Calculated properties

## bare Mo(110), reaction [C4H9S]* + MoO2Br2 → Br* + [C4H9S]MoO2Br* at a full inhibitor layer of butanethiol (bound by BuSH → C4H9S* + ½ H2; 5.9 per nm²), 1.54 nm² cell
r²SCAN+rVV10 results
remark: not checked against measurements; other bonds change too
final-state energy with products adsorbed, relative to reactants at infinite separation: -2.55 eV
reaction energy between isolated reactants and isolated products: 2.52 eV

## amorphous MoO₃, OH coverage 4.1 nm⁻² (native MoOx model), reaction Ru(tmm)(CO)3 → Ru(tmm)(CO)2* + CO (Ru(tmm)(CO)3 = tricarbonyl(trimethylenemethane)ruthenium) at a full inhibitor layer of aniline (bound by aniline + OH* → C6H6N* + H2O; 2.7 per nm²), 1.46 nm² cell
optB88-vdW//r²SCAN+rVV10 results
remark: not checked against measurements; a structure isn't fully relaxed; one patch of a glass that a learned potential made
reaction energy between isolated reactants and isolated products: 0.59 eV

## a-HfO₂ with a surface OH coverage of 6.7 per nm², reaction O-H* + Hf(NMe2)4 → O-Hf(NMe2)3* + HNMe2 (Hf(NMe2)4 = tetrakis(dimethylamido)hafnium) at a full inhibitor layer of CF3C2H4SH (bound by CF3C2H4SH + OH* → C3H4SF3* + H2O; 3.3 per nm²), 1.19 nm² cell
HSE06-D3(BJ)//r²SCAN+rVV10 results
remark: not checked against measurements; one patch of a glass that a learned potential made
final-state energy with products adsorbed, relative to reactants at infinite separation: -0.26 eV

## amorphous Ta₂O₅ with 4.7 OH/nm² after O-H* + Ru(dmpd)2 → O-Ru(dmpd)* + Hdmpd, reaction Ru(dmpd)* + H2 → RuH(dmpd)* + H* (with that H on an atom that held the fragment), 1.27 nm² cell
optB88-vdW//r²SCAN+rVV10 results
remark: not checked against measurements; one patch of a glass that a learned potential made; the precursor's own reaction is doubtful; the slab has a lower form
final-state energy with products adsorbed, relative to reactants at infinite separation: 0.74 eV